Task: estimate the r2SCAN+rVV10//rev-vdW-DF2 result for MoO2Cl2* on Mo(321) (remark: the same calculation in rev-vdW-DF2 missed its lab check on binding energies; some starts fell apart, so it may be short-lived).
Answer: harmonic free energy of adsorption at 10 Pa (200 °C) -5.38 eV, harmonic free energy of adsorption at 10 Pa (300 °C) -5.09 eV and harmonic free energy of adsorption at 10 Pa (400 °C) -4.81 eV